{"formula": "sphalerite-type CdTe", "case": "+1% biaxial strain parallel to (001)", "xc": "PBE+D3(BJ)", "theoretical band gap [eV]": 0.76, "observed": "unstrained CdTe (cubic, F-43m): band gap = 1.45 eV"}